Simulation summary

When Ta3GaC2 (P63/mmc) is calculated with PET-OMAD-S (machine-learned potential), the lowest ω_opt(Γ) (< 0 if imaginary) is 46.91 cm^-1. When Pd3Zn2Al (Cmmm) is calculated with r²SCAN, the lowest ω_opt(Γ) (< 0 if imaginary) is 37.31 cm^-1. We ran PBEsol on LiInGeF6 (P312) and found that its lowest ω_opt(Γ) (< 0 if imaginary) is 54.59 cm^-1, its average ε∞ is 2.550, its directionally averaged long-wavelength refractive index is 1.597 and its birefringence (ne − no) is 0.043. We ran PBEsol on Al3As2Sb (I-4m2) ((110)-plane biaxial strain: +2.25%) and found that its lowest ω_opt(Γ) (< 0 if imaginary) is 68.42 cm^-1, its mean κ_lat (T = 300 K) is 33.41 W/(m K), its lattice thermal conductivity κ⊥ (normal to c) at 300 K is 37.92 W/(m K) and its lattice thermal conductivity (κxx + κyy + κzz)/3 at 300 K with one isotope per element is 33.86 W/(m K). We ran PBEsol on ZrTiP2O (C2/m) and found that its lowest ω_opt(Γ) (< 0 if imaginary) is 99.55 cm^-1. When Ta2W4Mo (R-3m) is calculated with PET-OMat-S (machine-learned potential), the lowest ω_opt(Γ) (< 0 if imaginary) is 128.2 cm^-1. We ran r²SCAN on Pb2Zn3S3Se2 (R3m) (on the lattice of Hg2Zn3S3Se2) and found that its lowest ω_opt(Γ) (< 0 if imaginary) is -49.81 cm^-1. When Cu3Sn4 (C2/m) is calculated with HSE06, the lowest ω_opt(Γ) (< 0 if imaginary) is 59.07 cm^-1. When BaZnAl3 (I4mm) is calculated with PET-OMat-S (machine-learned potential), the lowest ω_opt(Γ) (< 0 if imaginary) is 91.38 cm^-1. When KZrF5 (Immm) is calculated with PBEsol, the lowest ω_opt(Γ) (< 0 if imaginary) is 34.61 cm^-1, the average ε∞ is 1.936 and the directionally averaged long-wavelength refractive index is 1.391. When L12 Pt3Ni is calculated with HISS (remark: doubtful), the lowest ω_opt(Γ) (< 0 if imaginary) is 120.8 cm^-1. We ran r²SCAN on VIr2Zn (P4/mmm) and found that its lowest ω_opt(Γ) (< 0 if imaginary) is 85.36 cm^-1. When Ru3P2 (P-3m1) is calculated with MACE-MPA-0 (machine-learned potential), the lowest ω_opt(Γ) (< 0 if imaginary) is 134.4 cm^-1. We ran r²SCAN on In2Al2N3Sb (Cm) and found that its lowest ω_opt(Γ) (< 0 if imaginary) is 54.31 cm^-1. We ran PBEsol on CdHg3STe3 (R3m) and found that its lowest ω_opt(Γ) (< 0 if imaginary) is 13.74 cm^-1. We ran GAM on KGaH4 (potassium gallium hydride) (F-43m) and found that its lowest ω_opt(Γ) (< 0 if imaginary) is -267.2 cm^-1, its average ε∞ is 2.576, its directionally averaged long-wavelength refractive index is 1.605 and its birefringence (ne − no) is 0.000. We ran r²SCAN on Mo3Cu (P2/m) and found that its lowest ω_opt(Γ) (< 0 if imaginary) is 69.55 cm^-1. We ran PET-OMAD-S (machine-learned potential) on NaBeP (P4/nmm) and found that its lowest ω_opt(Γ) (< 0 if imaginary) is 155.3 cm^-1. When AgInSnTe4 (I-4) is calculated with PBEsol, the lowest ω_opt(Γ) (< 0 if imaginary) is 41.33 cm^-1, the mean κ_lat (T = 300 K) is 1.573 W/(m K), the lattice thermal conductivity κ⊥ (normal to c) at 300 K is 1.596 W/(m K), the c-axis κ_lat at 300 K is 1.527 W/(m K) and the lattice thermal conductivity (κxx + κyy + κzz)/3 at 300 K with one isotope per element is 1.589 W/(m K). When TaTi3Au2 (Amm2) is calculated with HSE06, the lowest ω_opt(Γ) (< 0 if imaginary) is 49.87 cm^-1. We ran r²SCAN on Zn2TiSnO6 (R3) (lattice parameters set to Zn2TiGeO6 values) and found that its lowest ω_opt(Γ) (< 0 if imaginary) is 131.7 cm^-1. We ran r²SCAN on LaAgCdSb2 (P3m1) (at 3 GPa) and found that its lowest ω_opt(Γ) (< 0 if imaginary) is 46.17 cm^-1. When HfTiNbN3 (I4mm) (under 1.5 GPa pressure) is calculated with r²SCAN, the lowest ω_opt(Γ) (< 0 if imaginary) is 129.2 cm^-1. When L12 NbRu3 (Pm-3m) is calculated with optB88-vdW, the lowest ω_opt(Γ) (< 0 if imaginary) is 125.4 cm^-1. We ran PBEsol on LiHfIrSn (F-43m) and found that its lowest ω_opt(Γ) (< 0 if imaginary) is 150.6 cm^-1, its average ε∞ is 16.11, its directionally averaged long-wavelength refractive index is 4.013 and its birefringence (ne − no) is 0.000. We ran HSE06 on Pb3SnSTe3 (R3m) (uniaxial strain ε = -2% along [0001]) and found that its lowest ω_opt(Γ) (< 0 if imaginary) is -28.54 cm^-1. We ran PBEsol on InSbTe3 (P21/m) and found that its lowest ω_opt(Γ) (< 0 if imaginary) is 21.82 cm^-1. We ran HSE06+D3 on CaClI (C2/m) (uniaxial strain ε = +3% along [001]) and found that its lowest ω_opt(Γ) (< 0 if imaginary) is 44.40 cm^-1. We ran PBEsol on ZnSnBi2 (I-42d) (+1.5% uniaxial strain along [001]) and found that its lowest ω_opt(Γ) (< 0 if imaginary) is 26.24 cm^-1. When Zr2Zn2GaAl (P-6m2) is calculated with PET-OMAD-S (machine-learned potential), the lowest ω_opt(Γ) (< 0 if imaginary) is 25.59 cm^-1. We ran PET-OMAD-S (machine-learned potential) on ScNi5 (F-43m) and found that its lowest ω_opt(Γ) (< 0 if imaginary) is 101.3 cm^-1. We ran r²SCAN on Ca4YScTe6 (C2/m) and found that its lowest ω_opt(Γ) (< 0 if imaginary) is 71.07 cm^-1.